We ran DFT-r2SCAN on Ti substituting for Nb in CsNbCl6 in R-3m (1 in 4) and found that its length of lattice vector a is 6.896 angstrom, its unit cell dimension c is 18.76 angstrom, its ⟨d⟩ from the doped site to its 6 NNs is 2.335 angstrom and its relative change in volume per atom is -1.344 %.